Computed values

* amorphous InGaZnO4 bearing 6.9 OH groups per square nanometer, F atom (in F5W; bonded to W; accepting an H bond from O; one of 4 alike) of the adsorbed product of the step O-H* + WF6 → O-WF5* + HF, coverage = 0.86/nm2: HSE06 ΔSCF on r2SCAN+rVV10 geometries (remark: not checked against measurements; one small patch, and a learned potential made the glass; the surface is metastable, as it has a lower form; the product may have lower forms) F 1s XPS chemical shift referenced to the F atom bonded to W in the free WF6 molecule -3.41 eV
* intermediate of the gas-phase ligand exchange Sc(N(CH3)2)3 + AlH3 → ScH(N(CH3)2)2 + AlH2(N(CH3)2), S = 0, new bonds formed and old bonds not yet broken: ωB97X-D3(BJ) entropy difference ΔS vs. free reactants (298 K, 1 bar) -162.2 J/(mol K), Sc–Al distance for the extra bond between the two reactants 2.90 Å, MBO of the extra Sc–Al bond between the two reactants 0.21, net Hirshfeld charge on the first reactant moiety 0.15 e
* low-k organosilicate glass (SiCOH) with a 2:3 CH3:Si ratio (Si27C18O45H54 supercell), reaction Si-O + HCl → Si-Cl + H-O of one molecule with one Si-O bond, TS structure, for one Si–O bond (1.65 Å, Si–O–Si angle 127°) chosen for a low-lying TS, with 3 O and 1 C around the attacked Si and 2 Si around the leaving O: r2SCAN+rVV10 (remark: the glass is a bond-switching model) QTAIM charge of the attacked Si center 3.04 e, leaving O Bader charge -1.53 e, AIM charge on the chlorine atom from the reactant molecule -0.74 e, net atomic charge of the transferred H from Bader analysis 0.66 e
* single gas-phase pair of neutral Ba and Hg atoms, lowest electronic state found, classical scattering, repulsive part of the potential, vs. center-of-mass energy: scalar-relativistic PBE0 (remark: not checked against measurements) diffusion cross section at 100 eV 6.07 Å², diffusion cross section at 300 eV 3.96 Å², diffusion cross section at 1000 eV 2.33 Å², diffusion cross section at 3000 eV 1.30 Å²
* the reaction Al(Me-amd)(CH3)* → Al(CH3)* + Me-amd* on Al/Rh-terminated RhAl(110), Me-amd: N,N'-dimethylacetamidinate: rev-vdW-DF2 (remark: this method puts whole depositions too far uphill) ΔE_rxn (species adsorbed separately) 0.13 eV
* alpha-quartz silicon(IV) oxide, carbon–gallium complex (CSi–GaSi), charge 0, spin 1/2, about C1 symmetry, nucleus: Si with 4 O at 1.61 to 1.62 Å, 3.52 Å from the atom with the most spin: PBEsol on HSE06 geometries net unpaired spin inside the atomic Voronoi polyhedron 0.000 electrons
* gaseous MoOBr, name: bromooxomolybdenum: CCSD(T)//ωB97X-D3(BJ) (remark: not checked against measurements; a ground state's spin is unsure) adiabatic electron affinity E_ea 1.55 eV, vertical electron detachment energy of the anion 1.55 eV
* CdS (space group F-43m), slip by 1/2[1-10] on (111), in the glide set: HSE06 on r2SCAN geometries (remark: not checked against measurements) γ_us (normal and lateral relaxation) 591 mJ/m²